{"compound": "CuAu-ordered AlGaAs2", "system": "Nb replacing Al, an ordered alloy", "method": "r²SCAN with HSE06 band edges", "remark": "less sure for a partly filled d or f shell; a charge may not be stable", "trap level Et − Ev (+1/+2) [eV]": 0.12, "trap depth Ec − Et (+1/+2) [eV]": 1.73}
{"compound": "ZnSe", "system": "pair made of Cl replacing Se and In replacing Zn, in its lowest form at each charge", "method": "HSE06", "remark": "the pair may not be bound; not checked against measurements", "thermodynamic transition level ε(+2/0) relative to the valence band maximum at a hydrostatic volumetric strain of -1.5% [eV]": 1.620, "thermodynamic transition level ε(+2/0) relative to the valence band maximum at a hydrostatic volumetric strain of +1.5% [eV]": 1.684, "(+2/0) transition level above the valence band maximum under -2% biaxial (001) in-plane strain, for the lowest-energy orientation [eV]": 1.475, "(+2/0) transition level above the valence band maximum under +2% biaxial (001) in-plane strain, for the lowest-energy orientation [eV]": 1.560, "defect level E(+2/0) − Ev in the most stable orientation, uniaxially stressed along [110] to -1% strain [eV]": 1.564, "defect level E(+2/0) − Ev in the most stable orientation, uniaxially stressed along [110] to +1% strain [eV]": 1.626}
{"compound": "surface step Rh(CH2CHCH2)(CO)2* + H* → Rh(CO)2* + CH3CHCH2* on the (111) face of rhodium", "method": "harmonic transition-state theory on RPBE//rev-vdW-DF2", "remark": "a ligand is bound by another atom than usual; DFT didn't follow the whole path", "300 °C reverse rate constant per site at unit coverages, log10(k/s⁻¹)": 4.1}
{"compound": "reaction Ir(cod)(Cp)* → Ir(cyclo[CCH2CH2CHCHCH2CH2CH])(Cp)* + H* on Ir(211) precovered with 5.5 H per nm²", "system": "1.82 nm² cell, cod: 1,5-cyclooctadiene", "method": "r²SCAN+rVV10//rev-vdW-DF2", "remark": "the same calculation in rev-vdW-DF2 missed its lab check on clean surfaces' barriers; the barrier may be far too high, as the path may not begin at the reactant's lowest pose", "transition-state energy relative to the gas-phase reactant [eV]": -2.41, "ΔETS relative to the clean surface (gas-phase reference for both) [eV]": 1.06}
{"compound": "AlInSe2Te monolayer (α-In2Se3 type, Se-Al-Te-In-Se bottom to top)", "system": "the polar form is the one with its fourfold metal below, in a form with sixfold metals and the middle anion off-centre, on its own relaxed lattice", "method": "r2SCAN", "remark": "not checked against measurements", "energy difference ΔE with respect to the polar phase [meV per 5-atom cell]": -2.38}
{"compound": "SiO2(101) (α-cristobalite, 4.9 single silanols/nm²)", "system": "reaction Si-O-H* + SiCl4 → Si-O-SiCl3* + HCl (next cycle's ligand exchange; following O-H* + SiCl4 → O-SiCl3* + HCl and then O-SiCl3* + H2O → O-SiCl2(OH)* + HCl and then O-SiCl2(OH)* + H2O → O-SiCl(OH)2* + HCl and then O-SiCl(OH)2* + H2O → O-Si(OH)3* + HCl; the grafted Si is bonded to one O of the surface), 1.63 nm² cell", "method": "r²SCAN+rVV10", "remark": "so low a frequency is only rough", "lower bound on the imaginary frequency of the transition state [cm^-1]": 131}
{"compound": "a single Co adatom at a close-packed step of fcc Co(100)", "method": "RPBE", "remark": "the same calculation in r2SCAN+rVV10 missed its lab check on barriers", "terrace hopping barrier, upper terrace [eV]": 0.691, "ledge diffusion barrier, hopping at the foot of the step [eV]": 0.347, "barrier for adatom descent by rolling over the step edge, from the upper-edge site [eV]": 1.062, "step-edge (Ehrlich–Schwoebel) barrier for interlayer hopping, descent saddle minus terrace saddle [eV]": 0.412, "push-out barrier for step descent, from the upper edge [eV]": 0.776, "ΔEES for the exchange mechanism, ETS(descent) − ETS(terrace) [eV]": 0.126}
{"compound": "α-Al2O3 (0001) (hydroxylated, bridging OH: 15.3 nm⁻²)", "system": "O atom (in a molecule with no bond to the surface; bonded to C; accepting 2 H bonds from O) of intact adsorbed 2,2,6,6-tetramethyl-3,5-heptanedione (enol), coverage 0.73 per nm²", "method": "r²SCAN ΔSCF on r²SCAN+rVV10 geometries", "remark": "not checked against measurements", "core-level O 1s binding-energy shift (relative to O bonded to C in gaseous Hthd) [eV]": -0.49, "initial-state part of the O 1s shift (relative to O bonded to C in gaseous Hthd) [eV]": 0.33, "final-state (screening) part of the O 1s shift (relative to O bonded to C in gaseous Hthd) [eV]": -0.82}
{"compound": "m-ZrO2", "system": "Ag replacing Zr, net spin 0 μB at charge -1 and 1 μB at charge -2", "method": "DD-r²SCAN", "ΔQ (-1/-2) [amu^½ Å]": 3.08, "maximum atomic displacement between charge states -1 and -2 [Å]": 0.25}
{"compound": "amorphous form of Ga2O3", "system": "Ga atom (bonded to 4 O at 1.78 to 1.86 Å), defect-free, quenched sample 5", "method": "r²SCAN with semicore states", "remark": "such values missed their lab check; a learned potential made the glass", "nuclear quadrupole coupling constant C_Q of ⁷¹Ga [MHz]": -14.9}
{"compound": "O vacancy near the SiO2/4H-SiC(1-100) interface", "system": "3.1 Å into the amorphous SiO2 from interface 1, at a site bonded to 2 Si", "method": "r2SCAN", "remark": "one site in one model; shallow levels aren't counted", "stable charge state q for all Fermi levels in the 4H-SiC gap [e]": 0.00}
{"compound": "gas-phase reaction Rh(Me-amd)(CO)2 + CH3CH2I → Rh(Me-amd)(C2H5)I(CO)2", "system": "Me-amd: N,N'-dimethylacetamidinate", "method": "r²SCAN-D4//ωB97X-D3(BJ)", "remark": "the same calculation in ωB97M-V missed its lab check on transition metals' reaction enthalpies; a species has a lower, rearranged form; the path may end in a higher isomer of the product", "ΔH_rxn at 298 K [kJ mol⁻¹]": -62.5}